First-principles data

## chromium monoboride (CrB) [#63], (001)-oriented surface, 8.7 Å film
WC results
remark: doubtful
work function: 4.55 eV
measured: CrB (Cmcm): work function 3.02 eV (extrapolated to 0 K from linear high-temperature dependence)

## Co₃Ru₄ (112̄0) surface [#166], 5.2 Å film
r2SCAN results
remark: doubtful
work function: 4.41 eV

## palladium monosilicide (PdSi) [#59], (001)-oriented surface, 10.0 Å film
vdW-DF results
work function: 3.92 eV

## NiPtGeSi (010) surface [#11], 7.0 Å film
PBEsol results
work function: 4.79 eV

## NiPdCoFe₃ (010) surface [#38], 7.3 Å film
LDA results
work function: 4.58 eV

## GaIn₂AsSb₂ (010) surface [#44], 6.7 Å film
PBEsol results
work function: 4.66 eV

## IrSi2 [Fm-3m], (111) surface, 6.6 Å film
r2SCAN results
work function: 5.13 eV

## Co₂FeMn (110) surface [#99], 5.1 Å film
LDA results
work function: 4.68 eV

## Mo₂W₃ (010) surface [#69], 4.5 Å film
PBEsol results
work function: 4.63 eV

## NiAs-type PtSn [P63/mmc], (10-10) surface, 14.3 Å film
PBE results
work function: 4.28 eV

## Co₂CaAs₂ (101) surface [#139], 7.5 Å film
PBE results
work function: 4.43 eV

## Sn₄Pd (001) surface [#68], 9.8 Å film
PBEsol results
work function: 4.35 eV

## HfCeN₂, thin (110)-oriented layer, about 7 Å thick ({100} on the underlying cubic axes), with Lu for the outermost Ce
LDA results
remark: doubtful
work function: 2.71 eV

## VOClBr [#44], 2D form, 2 layers
PBE+D3(BJ) results
remark: doubtful
work function: 5.87 eV

## naquite (iron monosilicide), (001)-oriented surface, 20.0 Å film
PBEsol results
remark: doubtful
work function: 4.66 eV

## CdI2-type platinum diselenide, 2D form, 3 layers
r2SCAN results
remark: doubtful
work function: 4.84 eV

## Nb [Im-3m], (111) surface, 4.8 Å film
optB88-vdW results
work function: 3.88 eV
measured: work function 4.36 eV (bcc, single crystal, (111) face)

## WNi4 [I4/m], (110) surface, 12.0 Å film
PBE results
work function: 4.34 eV

## ZrTiN2 [Pmmn], (001) surface, 12.4 Å film
r2SCAN+rVV10 results
work function: 3.10 eV

## Bi₂Sn₆AuPd (001) surface [#3], 5.9 Å film
LDA results
work function: 3.99 eV

## FeNi (100) surface [#59], 5.0 Å film
LDA results
work function: 4.08 eV

## NbW3Ti2C6 [C2/m], (010) surface, 4.6 Å film
PBEsol results
work function: 4.30 eV

## NbTiZrN₃ (010) surface [#44], 6.6 Å film
PBEsol results
work function: 2.73 eV

## MnLiAs (100) surface [#129], 3.8 Å film
r2SCAN results
remark: not the ground state
work function: 3.41 eV

## Al₂NP (112̄0) surface [#166], 7.8 Å film
PBEsol results
work function: 4.69 eV

## PdCoAs (100) surface [#62], 13.0 Å film
PBE results
work function: 4.84 eV

## vanadium disilicide (VSi₂), thin (0001)-oriented layer, about 11 Å thick, with Mo for the outermost V
PBE results
remark: doubtful
work function: 4.27 eV

## B2 FeCo (110) surface [#221], 12.1 Å film
PBE results
work function: 4.87 eV

## VTaC (112̄0) surface [#156], 4.5 Å film
PBE results
work function: 3.69 eV

## AlB2-type zirconium diboride (112̄0) surface [#191], 6.3 Å film
LDA results
work function: 4.27 eV
measured: ZrB2 (P6/mmm): work function 3.67 eV (extrapolated to 0 K; increases linearly with temperature, thermionic emission)

## WGeSi (100) surface [#107], 8.2 Å film
RPBE results
work function: 4.71 eV

## RhCoAl2 [P4/mmm], (110) surface, 6.2 Å film
PBE results
work function: 4.78 eV